Computed values

BaMn4O7 (P63/m) by GGA-PBEsol (remark: not the ground state) → lowest optical phonon at the zone centre (negative if imaginary) 57.40 cm⁻¹